Calculations on ZrSSe (Se/Zr/S, bottom to top) atop monolayer SnSe2, AbC AcB stacking (atomic planes listed from the bottom, A/B/C for anions, layers strained to share one in-plane unit cell) with optB86b-vdW (remark: not checked against measurements) yield an electrostatic potential offset between vacuum plateaus (top minus bottom) of 97.6 mV, an in-plane rigid-layer mode frequency of 12.8 cm^-1 and an ω_LBM (rigid layers) of 30.6 cm^-1.